Simulation summary

bixbyite In2O3 (Ia-3), Be on In's site, charge 0, spin 1/2, on the In site with 6 O at a mean 2.19 Å, about C1 symmetry, nucleus: In with 6 O at 2.09 to 2.21 Å, 2.18 Å from the atom with the most spin by PBEsol on HSE06 geometries (remark: a lower, rearranged state exists; the isotropic part lacks core polarization) => A_iso(¹¹⁵In) -119 MHz, ¹¹⁵In anisotropic HF coupling A_aniso (A∥ = A_iso + 2A_aniso) -2.55 MHz